Simulation summary

Q: What does DFT-HSE06 give for AuTlBr4 in C2/m (-2.25% equibiaxial strain in (010))?
A: The calculated smallest direct gap is 1.538 eV.

Q: What does DFT-r2SCAN give for TiAu4Al in Cmmm?
A: The volume is 17 Å³ per atom.

Task: estimate the DFT-PBEsol result for La2CuZnN in P4/mmm.
Answer: bulk modulus 88 GPa

Task: estimate the DFT-r2SCAN result for RuNiCu in P4mm.
Answer: volume 12 Å³ per atom

Task: estimate the DFT-r2SCAN result for GaAl4P5 in I-4m2.
Answer: hole mass (harmonic mean over directions) 0.340 m_e, shear modulus (Hill average) 53.18 GPa, Young's modulus (Hill average) 133.4 GPa, elastic constant C11 171.7 GPa and elastic constant C12 34.22 GPa

Task: estimate the DFT-HSE06 result for Zn2MoO5 in C2 (at 6 GPa).
Answer: calculated smallest direct gap 3.557 eV

Q: What does DFT-PBEsol give for Na5NCl2 in R-3m?
A: The shear modulus (Hill average) is 14.35 GPa, the Young's modulus (Hill average) is 35.99 GPa, the elastic constant C11 is 46.04 GPa, the elastic constant C12 is 17.08 GPa, the elastic constant C13 is 14.83 GPa and the elastic constant C33 is 35.87 GPa.

Q: What does r²SCAN+D3(BJ)-ATM give for LiIrO2 in P-3m1?
A: The mean electron effective mass is 0.77 electron masses.